Calculated properties

## tetragonal Hf5Te4 [I4/m, tetragonal]
r2SCAN meta-GGA results
theoretical density: 10.69 g/cm^3
E_compound − E_competing phases: 27 meV per atom
crystal binding energy relative to isolated atoms: 5.26 eV per atom
density of states at the Fermi level: 0.58 per eV per atom

## rhombohedral Sr2AsCl [R-3m, rhombohedral]
r2SCAN+rVV10 results
theoretical density: 3.87 g/cm^3
E_compound − E_competing phases: 24 meV per atom
crystal binding energy relative to isolated atoms: 4.06 eV per atom